DFT results

Q: What does PBEsol ΔSCF on r2SCAN+rVV10 geometries give for a surface O atom (bonded to 2 Hf, and to Si of the adsorbate; 2.8 Å below the adsorbate-free surface's top heavy atom) beside intact adsorbed SiF4 on a-HfO₂ with F coverage of 6.7 nm⁻² (θ = 0.84 nm⁻²) (remark: its lab check passed, but had no case like this; one small patch, and a learned potential made the glass; the surface is metastable, as it has a lower form; a bond of the surface opens)?
A: The O 1s binding energy (referenced to the vacuum level of the adsorbate-free surface, calibrated to one measured line) is 536.65 eV and the O 1s binding energy shift relative to the substrate peak is 0.87 eV.

Q: What does PBEsol ΔSCF on r2SCAN+rVV10 geometries give for an O atom (in C8H24N4O3Ta; bonded to 2 O) of the adsorbed product of the step O-Ta(NMe2)4* + O3 → O-Ta(NMe2)3(NMeCH2-OOOH)* (earlier: Ta(NMe2)5 binds at O-H and loses NMe2 as HNMe2) on OH-terminated α-cristobalite SiO₂(101) bearing 4.9 single Si–OH groups per square nanometer (θ = 0.61 nm⁻²) (remark: its lab check passed, but had no case like this; the product may have lower forms; less sure, as electrons probably drifted into a level that the hole pulls down)?
A: The O 1s binding energy (referenced to the vacuum level of the adsorbate-free surface, calibrated to one measured line) is 539.88 eV and the O 1s binding energy shift relative to the substrate peak is 1.93 eV.